Computed values

monoclinic RhTeBr (C2/m) / HSE06+D3 / calculated band gap 1.55 eV
MoCoGe4 (Pmc21), (110) surface, 9.5 Å film / DFT-LDA / calculated band gap 0.00 eV
trigonal ordered Mg$_{0.25}$Cd$_{0.75}$Se$_{0.75}$Te$_{0.25}$ (11$\bar{2}$0) surface (P3m1), 4.4 Å thick film / r2SCAN meta-GGA / calculated band gap 2.75 eV
orthorhombic Ba$_2$PbF$_6$ (001) surface (Immm), 19.2 Å thick film / HISS / calculated band gap 6.15 eV